DFT results

Calculations on tetragonal Pt2Al3 (I4/mmm, no. 139) with MS2 yield a density of states within about 0.2 eV of the Fermi level of 0.247 states/eV per atom. With PET-OMAD-S (machine-learned potential), we obtain for rhombohedral TiMo2Si2C5 (R3m, no. 160) (-2% biaxial strain in the (0001) plane) a lowest optical phonon at the zone centre (negative if imaginary) of 58.92 cm⁻¹. Calculations on rhombohedral InGa3Ge4O14 (R-3m, no. 166) with PBEsol yield an elastic Debye temperature of 511.0 K. Calculations on monoclinic CdAu2Ag6Zn3 (C2/m, no. 12) with PBEsol+D3(BJ) yield a density of states within about 0.4 eV of the Fermi level of 0.275 states/eV per atom. Calculations on CsRbHfCl6 (F-43m) with PBEsol yield a transverse speed of sound in a polycrystal of 1.289 km/s and an elastic Debye temperature of 137.8 K. Calculations on V2TaSi2 (P4/mbm) with rSCAN yield a volume of 14.0 Å³ per atom. Calculations on rhombohedral TaV2MoSe6 (R3, no. 146) (at 5 GPa) with PBEsol+DMFT yield a calculated band gap of 0.00 eV. Calculations on monoclinic KNa2SbSe3S (Cm, no. 8) with r2SCAN (remark: without LO-TO splitting) yield a highest zone-center phonon of 370 cm⁻¹. Calculations on trigonal Sr3Ti2SnO9 (P-3m1, no. 164) (-3.6% uniaxial strain along [11-20]) with GW (G₀W₀@r²SCAN) yield a calculated band gap of 4.35 eV. Calculations on monoclinic Mg4NbPN6 (Cm, no. 8) with RPA@r²SCAN yield a formation energy of -1.02 eV per atom. With PBEsol, we obtain for tetragonal BaMg2Cu2 (I4/mmm, no. 139) a formation energy of -0.01 eV per atom. With PBEsol on HSE06 bands+SOC, we obtain for trigonal TiSn3C4 (P3m1, no. 156) an electron mobility at 300 K (mean over directions) of 158.5 cm²/(V s), an electron mobility at 300 K (in the basal plane) of 235.6 cm²/(V s), an electron mobility at 300 K (along c) of 4.365 cm²/(V s), a hole mobility at 300 K (mean over directions) of 99.37 cm²/(V s), a hole mobility at 300 K (in the basal plane) of 147.7 cm²/(V s) and a hole mobility at 300 K (along c) of 2.685 cm²/(V s). With PET-OMat-S (machine-learned potential), we obtain for hexagonal MoP (P-6m2, no. 187) (-2% biaxial strain in the (11-20) plane) an energy relative to the unstrained cell of 16.84 meV/atom and a mean in-plane stress, positive in tension of -9.452 GPa. Calculations on tetragonal BaRuIrGe2 (I-4m2, no. 119) with SevenNet-0 (machine-learned potential) yield a shear modulus (Hill average) of 24.37 GPa, a Young's modulus (Hill average) of 64.36 GPa, an elastic constant C11 of 111.0 GPa, an elastic constant C12 of 58.46 GPa, an elastic constant C13 of 44.30 GPa and an elastic constant C33 of 59.69 GPa. With r2SCAN, we obtain for orthorhombic Ga2AlNP2 (Imm2, no. 44) (-1% biaxial strain in the (001) plane) a calculated smallest direct gap of 0.640 eV. With PET-MAD-S 1.6 (machine-learned potential), we obtain for Cd5SSe2Te2 (R3m) a volume of 24.3 Å³ per atom. Calculations on NbRh2Hg (I4/mmm) (+2% biaxial strain in the (001) plane) with r2SCAN (remark: without LO-TO splitting) yield a highest zone-center phonon of 175 cm⁻¹. Calculations on cubic Ba2TaNbO6 (Fm-3m, no. 225) with LDA yield a density of states within about 0.4 eV of the Fermi level of 0.246 states/eV per atom. Calculations on Fr2Li3Br5 (C2/m) with PBEsol yield a volume of 31.1 Å³ per atom. With BEEF-vdW, we obtain for orthorhombic LaZr3 (Cmmm, no. 65) a formation energy of 0.20 eV per atom. With PET-OMat-S (machine-learned potential), we obtain for orthorhombic TaNb2 (Cmmm, no. 65) (remark: without LO-TO splitting) a highest zone-center phonon of 202 cm⁻¹. Calculations on Na2ThAs2 (P-3m1) with vdW-DF-cx yield a shear modulus (Hill average) of 27.06 GPa, a Young's modulus (Hill average) of 67.44 GPa, an elastic constant C11 of 92.96 GPa, an elastic constant C12 of 29.01 GPa and an elastic constant C13 of 27.28 GPa. Calculations on tetragonal Ag2HgSbTe4 (I-42m, no. 121) with r2SCAN yield a formation energy of -0.06 eV per atom. With HSE06+D3(BJ), we obtain for rhombohedral Zr3Te5Se (R3, no. 146) a density of states within about 0.2 eV of the Fermi level of 0.177 states/eV per atom, a shear modulus (Hill average) of 30.62 GPa, a Young's modulus (Hill average) of 71.89 GPa, an elastic constant C11 of 90.35 GPa, an elastic constant C12 of 14.25 GPa and an elastic constant C13 of 14.83 GPa.